crystal, symmetry, system, theory, remark, result
Pbca Hf₀.₅Zr₀.₅O₂ doped with 3.12% Ge on the cation sublattice plus 1.56% uncompensated vacancies on the O sublattice, -, "fully relaxed, single Zr₁₆Hf₁₅GeO₆₃ SQS", HSE06 on r²SCAN+rVV10 geometries, not checked against measurements, highest filled level relative to the polar Pca21 phase's (aligned at the anions) -0.02 eV; lowest empty level relative to the polar Pca21 phase's (aligned at the anions) 0.02 eV
free pair of neutral tin and bismuth atoms, -, "lowest state found, referenced to the free atoms", scalar-relativistic Hartree-Fock, not checked against measurements, interaction energy (0.9 Å apart) 587.5 eV; interaction energy (1 Å apart) 375.4 eV; interaction energy (1.1 Å apart) 240.6 eV
P substituting for one Pt atom at a depth of 4.0 Å in Si-terminated PtSi(011), -, indices refer to a cell with b < a < c, rev-vdW-DF2, -, height of P above the clean surface's top atoms -4.01 Å; displacement of P from the lattice site 0.58 Å; distance from P to the nearest Si 2.25 Å; distance from P to the nearest Pt 2.50 Å; Bader charge of P -1.08 e; largest displacement of a host atom 0.33 Å
bare TiN(100), -, "reaction [C5H7O2]* + Ru(dmbd)(CO)3 → [C5H7O2]Ru(dmbd)(CO)2* + CO (Ru(dmbd)(CO)3 = tricarbonyl(2,3-dimethylbutadiene)ruthenium) at a full inhibitor layer of acetylacetone (enol) (bound by Hacac → C5H7O2* + ½ H2; 3.4 per nm²), less one molecule per cell,, 1.78 nm² cell", rev-vdW-DF2//r²SCAN+rVV10, "not checked against measurements; from a constrained structure, not a true saddle", transition-state energy (relative to the separated reactants) 2.66 eV
orthorhombic titanium disilicide, "Cmcm, orthorhombic", "randomly distributed Ti vacancies, 6.1 defects per 100 lattice sites, i.e. 18% of the Ti sublattice, static lattice, directionally averaged", r²SCAN + Kubo-Greenwood on PBEsol geometries, not checked against measurements, residual resistivity 165 μΩ cm; residual resistivity per defect concentration 27 μΩ cm per % of sites
reaction Rh(acac)3(g) → Rh(s) + 27/4 C(s) + 3 CO2(g) + 21/4 CH4(g), -, acac: acetylacetonate, rev-vdW-DF2, "this method missed its lab check, putting depositions too far uphill", electronic reaction energy -4.12 eV; reaction free energy with each gas at 1 bar (200 °C) -9.22 eV; reaction free energy with each gas at 1 bar (300 °C) -10.18 eV; reaction free energy with each gas at 1 bar (400 °C) -11.11 eV
"SiH3(NMe2) adsorbed on chlorinated monoclinic HfO2(-111), with 2.3 terminal Cl and 6.9 bridging Cl per nm²", -, 0.76 intact molecules per nm², ωB97M-V//r²SCAN+rVV10, not checked against measurements, adsorption energy (negative if bound) -0.51 eV
"unsupported w-AlN(101̄0) film (P6_3mc, 5 cation layers)", -, uncovered surfaces, one-shot HSE06 on r²SCAN+rVV10 orbitals and geometries, this method missed its lab check; the k-mesh can miss a band edge, "ionisation energy (from the bulk band edge, mean of both faces) 6.97 eV"
α-Al2O3, R-3c, "P on Al's site, charge +2, atom: Al with 6 O at 1.81 to 2.03 Å, 2.7 Å from the defect", r²SCAN ΔSCF, "such values missed their lab check, which had only other elements", core-level Al 2p binding-energy shift (relative to the perfect crystal) 1.00 eV; initial-state part of the Al 2p shift (relative to the perfect crystal) 0.99 eV; final-state (screening) part of the Al 2p shift (relative to the perfect crystal) 0.01 eV
organosilicate glass (SiCOH) with CH3/Si = 1 (Si₂₂C₂₂O₃₃H₆₆ model), -, "reaction Si-CH3 + H2O → Si-OH + CH4 of one molecule with one Si-CH3 bond, at a typical Si–C linkage of 1.84 Å, target Si bonded to 3 O and 1 C, leaving C to 3 H and 1 Si, with Si–C–X angles of 109°, 111° and 113°", r²SCAN+rVV10, "barely checked against measurements; the glass is a bond-switching model; probably about 0.2 eV too low, to judge by coupled cluster on molecules", transition-state energy (relative to the free gas and the empty glass) 1.83 eV; activation barrier (from the molecule's lowest state beside the bond) 1.97 eV
AlBr adsorbed on Mo(111), -, -, rev-vdW-DF2, "some starts fell apart, so it may be short-lived", zero-point energy change on adsorption 0.04 eV; net Bader charge on the adsorbate 0.05 e; work function change on adsorption (one adsorbate per 1.2 nm²) 0.20 eV; highest harmonic wavenumber of the adsorbate 293 cm-1
"aluminum-doped Hf₀.₅Zr₀.₅O₂, antipolar orthorhombic phase (Pbca), 6.25% of cation sites doped, 1.56% of oxygen sites vacant as compensation", -, "coherent with the (111) plane of the polar phase at -2% biaxial strain, in its own most stable orientation, one SQS supercell (Hf₁₅Zr₁₅Al₂O₆₃)", HSE06 on r²SCAN+rVV10 geometries, not checked against measurements; the polar phase is strongly distorted, energy relative to the polar Pca21 film 20.5 meV per formula unit